DFT results

formula & space group & theory & result & experiment \\
\hline
cubic perovskite strontium hafnate & - & SevenNet-0 (machine-learned potential) & longitudinal speed of sound in a polycrystal 6.353 km/s; transverse speed of sound in a polycrystal 3.624 km/s; elastic Debye temperature 495.1 K & SrHfO3 (orthorhombic perovskite, Pnma): longitudinal speed of sound 6118 m/s (ceramic, 298 K, 91% dense, ultrasonic pulse-echo), transverse speed of sound 3531 m/s (ceramic, 298 K, 91% dense, ultrasonic pulse-echo), Debye temperature 490 K (ceramic, from elastic constants, 91% dense, ultrasonic pulse-echo) \\
Ca2MgP2O8 & R-3m, No. 166 & HSEsol & theoretical band gap 6.66 eV & - \\
ordered CdSe0.75S0.25 & P-43m, No. 215 & DFT-r2SCAN & highest zone-centre vibration of the computed cell 254.7 cm⁻¹; energy of mixing from CdS and CdSe in the F-43m structure 4.109 meV/atom & - \\
AgPS3 & C2/m, No. 12 & DFT-PBEsol & formation energy -0.18 eV/atom & - \\